DFT results

1. triclinic Fe3CdMg4P16O48 (space group P-1): r2SCAN+U ρ 3.10 g/cm³, ΔE vs. competing phases 4 meV/atom
2. KV4O9 (space group Pc): r2SCAN+U (remark: the magnetic order is undecided) net magnetization 0.07 μ_B/atom
3. trigonal TiZr2C3 (space group P-3m1): r2SCAN ΔEf -0.94 eV/atom
4. cubic WZnBa2O6 (space group Fm-3m), (111)-oriented surface, on: anion: r2SCAN+U ΔE_H* (anion site) -0.04 eV
5. rhombohedral PrH2I (space group R-3m): r2SCAN+rVV10 (remark: 4f moments left out) net magnetization 0.00 μ_B/atom
6. orthorhombic SnHf3 (space group Cmcm), (041)-oriented surface: r2SCAN+rVV10 electron work function 4.20 eV
7. Bi2TiO5 (space group Cmc21), (310) surface: r2SCAN+rVV10 valence band maximum below the vacuum level 7.00 eV
8. monoclinic Zn2Sr2As3 (space group C2/m): r2SCAN ρ 5.25 g/cm³, ΔE vs. competing phases -2 meV/atom, cohesive energy of the solid 3.12 eV/atom